First-principles data

Calculations on the third transition state in the aqueous cleavage of the Si-F bond of Si(SiH3)3-F (a cluster model of silicon after a halogen's etch) by water (4 further explicit waters, in pure water, associative path; at this point: Si-F breaks and 3 H transfers) with ωB97M-V/SMD//B3LYP-D4 yield a Si-F Wiberg bond order (bond to the leaving group) of 0.24, an intrinsic atomic orbital charge on the central Si of 0.55 e and an intrinsic atomic orbital charge on the leaving F of -0.68 e.